At the LAK with a full core hole on r²SCAN geometries level, an O atom (of a hydroxyl; neighbours Zn at 2.03 Å (which has 4 O), Zn at 2.07 Å (5 O), In at 2.35 Å (6 O); H at 0.970 Å; 0.97 Å from the defect) at interstitial H (charge +1; as a hydroxyl; nearest metals In at 2.5 Å, Zn at 2.5 Å, Zn at 2.5 Å, Ga at 2.8 Å and Zn at 3.1 Å) in InGaZnO₄ with an amorphous structure (broadening = 1 eV, energy calibrated to expt. ZnO peak) (remark: not checked against measurements; a learned potential made the glass) shows a peak cross-section of the O K-edge absorption (1st of 2 peaks) of 1.51 Mb and a peak cross-section of the O K-edge absorption (2nd of 2 peaks) of 0.77 Mb.